Simulation summary

According to ωB97X-D3(BJ), the post-reaction complex for the gas-phase ligand metathesis NiCl<sub>2</sub> + SiH<sub>2</sub>I<sub>2</sub> → NiClI + SiH<sub>2</sub>ClI (2S+1 = 3) has an entropy difference ΔS vs. free reactants (298 K, 1 bar) of -134.5 J/(mol K), a r(Ni–I) for the extra bond linking the two reactants of 2.62 Å, a Ni-I MBO (additional reactant–reactant bond) of 0.54, a net Hirshfeld charge on the first reactant moiety of -0.11 e and a net spin population (α − β) on the first reactant moiety of 1.74.
According to r²SCAN, manganese segregated at the Ru(0001)∥TiN(001) coincidence interface (one solute atom per 1.01 nm², with TiN strained 3.1% and -0.2% to fit a 16:11 surface-cell match at 4.3° rotation) (remark: this method missed its lab check; an idealized interface, with no sites tried inside the TiN) has a ΔW<sub>sep</sub> per solute atom (Rice-Wang), solute on the Ru fracture surface, negative for embrittlement of -0.17 eV and a solute-induced change in work of separation, with the solute on the Ru side after fracture of -0.03 J m⁻².
According to r²SCAN, Te on O's site in alpha-Al2O3 [R-3c] (net spin 1 μB at charge -1 and 0 μB at charge -2) (remark: one charge is never the lowest (negative U); such barriers missed their lab check, and real ones can be far lower) has a height of the crossing point above the initial-state minimum in the configuration coordinate diagram, electron capture at q = -1 of 0.35 eV.
At the rev-vdW-DF2//r2SCAN+rVV10 level, the ligand transfer F* + SOCl2 → Cl* + SOFCl, which hands Cl to a top Ga atom (originally bonded to 5 F) on fivefold site on the (01-12) surface of GaF<sub>3</sub> (2.01 nm² surface cell) (remark: r2SCAN+rVV10 missed its lab check on barriers; the barrier may be largely the molecule's release from another site) shows an E(TS) − E(adsorbed state) of 0.79 eV, a transition-state energy vs. reactants at infinite separation of -0.31 eV and a reverse reaction barrier with the products still adsorbed of 0.12 eV.